| crystal | symmetry | case | method | remark | result |
|---|---|---|---|---|---|
| SrAg₂O₂ | #92 | - | r2SCAN | - | theoretical density 6.01 g/cm^3; energy above the convex hull of competing phases 35 meV per atom; energy of cohesion 3.94 eV per atom |
| Gd₂MgZrO₆ | #14 | (112̄) slab, against: GaAs | band alignment (HSE06, as a correction to r²SCAN) | - | conduction-band discontinuity ΔE_C with respect to GaAs (HSE06 hybrid functional) 2.44 eV; hole barrier height Φ_h from GaAs (HSE06) 2.35 eV; HSE06 barrier min(Φ_e, Φ_h) for injection from GaAs at the most stable surface 2.35 eV |
| La₆UN₈ | #225 | - | r2SCAN | - | V/N 19.0 Å³ per atom |
| CaYGaSe₄ | #62 | - | derived from HSE06, and from the study of doping limits (r²SCAN+rVV10, against HSE06's band edges) | - | doping-limit window width 0.95 eV |
| Sc5Ti4Pt18 | F-43m | interstitial H | r2SCAN | in a cell of 27 atoms | binding energy of an extra hydrogen atom to the host lattice 1.18 eV; relaxation volume of one H interstitial 1.6 Å^3 |
| SrNdAlGeO₆ | #84 | (112) slab | r2SCAN | - | surface energy γ 1.77 J m⁻² |
| ThMo2O8 | P212121 | (102) surface | r2SCAN | - | surface energy γ 0.49 J m⁻² |
| Bi₉VO₁₆ | #81 | - | r2SCAN | - | theoretical density 8.43 g/cm^3; energy of cohesion 4.17 eV per atom |